transition-state theory on optB88-vdW//r2SCAN+rVV10 run on NH2/OH/NH-terminated amorphous Si2N2O (1.7, 3.4 and 3.4 groups/nm², respectively), reaction BuSH → SBu* + H* (by S-H scission, opening one of the surface's Si-N bonds; BuSH = butanethiol), at a gas pressure of 10 Pa, in a 1.18 nm² simulation cell (remark: r2SCAN+rVV10 missed its lab check on sticking probabilities; its edge-sharing tetrahedra may be unusually reactive; one patch of a glass that a learned potential made; the product can fall back, so it assumes a further step that takes 1 s; the slab has a lower form; with estimated vibrations) finished: log10 of the site-normalized net reaction rate in s⁻¹ at 150 °C, with competing channels neglected = -10.2, log10 of the site-normalized net reaction rate in s⁻¹ at 250 °C, with competing channels neglected = -8.5, log10 of the site-normalized net reaction rate in s⁻¹ at 350 °C, with competing channels neglected = -7.9, log10 of the site-normalized net reaction rate in s⁻¹ at 450 °C, with competing channels neglected = -8.7
r2SCAN molecular dynamics run on (2×1)-reconstructed Si(100) surface with one H per dimer atom, to which 2.5 HCl per nm² are then added, recoil ejection of H from the surface, H coordinated to 1 Si of the surface, topmost atom 0.32 Å higher, H kicked straight out along the normal, lateral cell area 1.18 nm², 0 K (remark: not checked against measurements) finished: estimated final outward KE of ejected H following a recoil of 4.171 eV = 0.17 eV, estimated final outward KE of ejected H following a recoil of 5.507 eV = 1.58 eV
r2SCAN+rVV10 run on MeSH adsorbed on bare W(110), coverage 0.88 per nm², reacted: split into CH3S (on W) and H (on W), 1 S-H bond opened (remark: this method missed its lab check; other products may be lower) finished: adsorption energy with surface reaction, referenced to the gas-phase molecule (exothermic negative) = -3.60 eV
transition-state theory on optB88-vdW//r2SCAN+rVV10 run on non-crystalline SiO2 with 4.1 surface OH groups per square nanometer, HfCl4 adsorbed on a full inhibitor layer of butylphosphonic acid (bound by BuPO3H2 + OH* → PC4H10O3* + H2O; 3.4 per nm²), 1.45 nm² supercell (remark: not checked against measurements; one patch of a glass that a learned potential made; the slab has a lower form; with estimated vibrations) finished: Arrhenius E_a for molecular desorption at 250 °C = 1.90 eV, log10 of the molecular desorption rate constant in s⁻¹ at 150 °C = -5.5, log10 of the molecular desorption rate constant in s⁻¹ at 250 °C = -1.2, log10 of the molecular desorption rate constant in s⁻¹ at 350 °C = 1.8
r2SCAN+rVV10 run on adsorbed SiF3 on hydroxylated alpha-Al2O3(0001), 15.3 bridging OH/nm², non-dissociative adsorption, θ = 0.73 nm⁻² finished: surface deformation energy = 0.43 eV, adsorbate deformation energy = 0.31 eV, interaction energy (E_int) of the distorted fragments, adsorbate and surface = -1.73 eV, nonlocal dispersion component of E_ads = -0.24 eV, ΔZPE_ads = 0.03 eV, highest harmonic vibrational frequency of the adsorbate = 844 cm^-1
r2SCAN with semicore states run on non-crystalline In-Zn oxide of metal composition In:Zn = 2:1, O atom (bonded to 2 In and 2 Zn at 2.05 to 2.13 Å), defect-free quenched configuration #1 (remark: such values missed their lab check; a learned potential made the glass; the sign means little, as η is near 1) finished: ¹⁷O quadrupole coupling constant (C_Q) = 2.71 MHz
r2SCAN with semicore states run on low-density amorphous InGaZnO4 (4.75 g/cm³), Zn atom (bonded to 3 O at 1.91 to 1.95 Å), defect-free quenched configuration #8 (remark: such values missed their lab check; a learned potential made the glass) finished: ⁶⁷Zn quadrupolar coupling constant C_Q = 47.8 MHz
DFT (r2SCAN) run on non-crystalline In-Zn oxide of metal composition In:Zn = 1:1, In atom (bonded to 5 O; 3.73 Å from the defect) at interstitial H (charge +1; as a hydroxyl; nearest metals In at 2.5 Å, In at 2.6 Å, In at 2.9 Å, In at 3.2 Å and Zn at 3.2 Å) (remark: such values missed their lab check, which had only other elements; a learned potential made the glass; includes a lasting rearrangement of the glass) finished: ¹¹⁵In C_Q = 174 MHz, quadrupolar asymmetry parameter η_Q = 0.76
HSE06 on r2SCAN+rVV10 geometries run on polar orthorhombic (Pca21) ZrO2 with Al on 6.25% of the cation sites and compensating vacancies on 1.56% of the O sites, (001) film at -3% biaxial strain, one quasi-random Zr30Al2O63 cell, uniform polarization reversal with oxygen crossing the cation planes, through Pbcm finished: calculated E_g (at the transition state) = 5.0 eV
PBEsol on r2SCAN+rVV10 geometries run on free-standing ZrO2 slab (parent phase: monoclinic P21/c, orientation: (100), cation layers: 6), double-sided H2O adsorption, 2 per side per 28 Å² cell (remark: not checked against measurements) finished: E − E_ref (ref.: bulk monoclinic P21/c with isolated H2O at 0 K) = -69.2 meV per cation
harmonic transition-state theory on RPBE//rev-vdW-DF2 run on the reaction SiI2CH3* → CH3* + SiI2* on Si-terminated C49-TiSi2(021) (axes a < c < b) (remark: further bonds break past the saddle) finished: lg(k_fwd/s⁻¹) at 200 °C = -5.7, lg(k_fwd/s⁻¹) at 300 °C = -2.4, lg(k_fwd/s⁻¹) at 400 °C = -0.2
transition-state theory on r2SCAN+rVV10 run on clean Mo(110), reaction C5H13O2Si* + H2O → C5H14O2Si + OH* at a full inhibitor layer of trimethoxy(propyl)silane (bound by Si(nPr)(OMe)3 → SiC5H13O2* + CH2O* + ½ H2; 2.0 per nm²), at a gas pressure of 10 Pa, in a 1.54 nm² simulation cell (remark: this method missed its lab check on layers' densities and losses; other bonds change too; the saddle may be that of another motion) finished: log10 of the backward rate constant (s⁻¹) at 250 °C = 6.5
r2SCAN on r2SCAN+rVV10 geometries run on bare (0001) face of beta-Si3N4, intact adsorbed HNMe2, adsorbed at an areal density of 0.67/nm² (remark: the surface is metastable, as it has a lower form) finished: change in vacuum level on adsorption (after minus before) = -0.83 eV
DFT (r2SCAN) run on monoclinic HfO2 (P21/c), interstitial B, charge +3, C1 symmetry, local vibrational mode: the highest of 3 (remark: the structure may be metastable in r2SCAN) finished: mode kinetic energy fraction on the defect B = 0.78, mode kinetic energy fraction on O at 1.43 Å from the defect's B = 0.15, mode kinetic energy fraction on O at 1.46 Å from the defect's B = 0.03
HSE06 on r2SCAN+rVV10 geometries run on (Y, Ga)-codoped Hf0.5Zr0.5O2 in the antipolar Pbca structure (6.25% and 6.25% cation substitution, respectively, with compensating vacancies at 3.12% of O sites), fully relaxed, single Hf14Zr14Y2Ga2O62 SQS (remark: not checked against measurements) finished: top of the occupied states relative to that of the polar Pca2_1 phase, anion-aligned = -0.08 eV, conduction band minimum relative to that of the polar Pca21 phase (aligned at the anions) = 0.05 eV
rev-vdW-DF2 on r2SCAN+rVV10 geometries run on one tungsten atom on an unsupported 1T-SnS2 monolayer with two sulfur vacancies, one on each side, at the closest possible distance (remark: the same calculation in r2SCAN+rVV10 missed its lab check) finished: transition-state energy relative to the isolated atom, for passage through the sheet = -5.97 eV, energy relative to an adatom on the pristine sheet at the transition state for passing through = 0.43 eV